When SiGe (F-43m) with 6.25% of the Si atoms replaced by S (1.5×10²¹ cm⁻³) (ordered alloy, neutral dopants in a periodic supercell, undoped r2SCAN lattice parameters, -43m site symmetry, without SOC) is calculated with TASK on r2SCAN geometries (remark: not checked against measurements; another form is close in energy, and other methods may prefer it; its carriers are neither clearly free nor bound), the shift of the valence band edge on doping (aligned at the host's cores) is -0.213 eV, the spectral weight kept by the valence band edge is 91 % and the share of the valence band edge on S is 3.5 %.